{"compound": "InGaZnO₄ (amorphous, low density, 5.53 g/cm³)", "system": "Ga atom (bonded to 4 O; 3.48 Å from the defect) at an O vacancy holding one H (charge +1; as H on metal; the missing O was bonded to 2 In and 1 Ga; nearest metals Ga at 2.0 Å, In at 2.1 Å, In at 2.7 Å, Ga at 3.0 Å and Zn at 3.3 Å)", "method": "r²SCAN", "remark": "not checked against measurements; a learned potential made the glass; without the cell's charged background, about 0.2 eV higher per unit of positive charge; with the core hole its sign may differ", "initial-state Ga 1s binding-energy shift (relative to its element's mean in the defect-free film) [eV]": 0.05, "initial-state Ga 1s binding-energy shift (relative to the same atom without the defect) [eV]": 0.23}